{"compound": "ZnMn3C", "space_group": "Pm-3m, cubic", "method": "r²SCAN", "remark": "the magnetic order is undecided", "size of the spin polarisation at Fermi level [%]": 13, "lead of parallel spins over the best other order [meV per magnetic atom]": 2}